First-principles data

When La3ZnGe3 [Imm2] is calculated with DFT-r2SCAN, the EFG tensor eigenvalue V_zz for Zn is 1.70 ×10²¹ V/m², the EFG asymmetry parameter η at the Zn site is 0.96, the magnitude of the Zn quadrupole coupling constant is 5.01 MHz and the highest-frequency Zn NQR line is 1.33 MHz.

When RaZrN2 [P4/nmm] is calculated with DFT-r2SCAN, the EFG tensor eigenvalue V_zz for Ra is 24.2 ×10²¹ V/m², the EFG asymmetry parameter η at the Ra site is 0.00, the EFG tensor eigenvalue V_zz for Zr is 3.54 ×10²¹ V/m², the EFG asymmetry parameter η at the Zr site is 0.00, the magnitude of the Zr quadrupole coupling constant is 15.0 MHz and the highest-frequency Zr NQR line is 4.51 MHz.

When Co3Ge [P63/mmc] is calculated with DFT-r2SCAN, the EFG tensor eigenvalue V_zz for Co is 5.35 ×10²¹ V/m², the EFG asymmetry parameter η at the Co site is 0.92, the magnitude of the Co quadrupole coupling constant is 54.3 MHz, the highest-frequency Co NQR line is 10.6 MHz, the EFG tensor eigenvalue V_zz for Ge is -1.26 ×10²¹ V/m² and the EFG asymmetry parameter η at the Ge site is 0.00.

When CuVF6 [I4/mmm] is calculated with DFT-r2SCAN, the EFG tensor eigenvalue V_zz for Cu is -22.9 ×10²¹ V/m², the EFG asymmetry parameter η at the Cu site is 0.00, the magnitude of the Cu quadrupole coupling constant is 122 MHz, the highest-frequency Cu NQR line is 61.0 MHz, the EFG tensor eigenvalue V_zz for V is 4.25 ×10²¹ V/m² and the EFG asymmetry parameter η at the V site is 0.00.

When A15 Mo3Ge is calculated with DFT-r2SCAN, the EFG tensor eigenvalue V_zz for Mo is 2.82 ×10²¹ V/m², the EFG asymmetry parameter η at the Mo site is 0.00, the magnitude of the Mo quadrupole coupling constant is 1.50 MHz, the highest-frequency Mo NQR line is 0.450 MHz and the EFG tensor eigenvalue V_zz for Ge is 0.00 ×10²¹ V/m².

When NiCu3Au4 [Pmmm] is calculated with DFT-r2SCAN, the EFG tensor eigenvalue V_zz for Ni is 1.19 ×10²¹ V/m², the EFG asymmetry parameter η at the Ni site is 0.87, the magnitude of the Ni quadrupole coupling constant is 4.65 MHz and the highest-frequency Ni NQR line is 2.60 MHz.

We ran DFT-r2SCAN on Ba2Pt2InSn3 [Cm] and found that its EFG tensor eigenvalue V_zz for In is 8.42 ×10²¹ V/m², its EFG asymmetry parameter η at the In site is 0.02, its magnitude of the In quadrupole coupling constant is 157 MHz and its highest-frequency In NQR line is 26.2 MHz.

When Sc2HfZn3 [P-3m1] is calculated with DFT-r2SCAN, the EFG tensor eigenvalue V_zz for Sc is 0.46 ×10²¹ V/m², the EFG asymmetry parameter η at the Sc site is 0.18, the magnitude of the Sc quadrupole coupling constant is 2.45 MHz, the highest-frequency Sc NQR line is 0.524 MHz, the EFG tensor eigenvalue V_zz for Hf is -5.93 ×10²¹ V/m² and the EFG asymmetry parameter η at the Hf site is 0.16.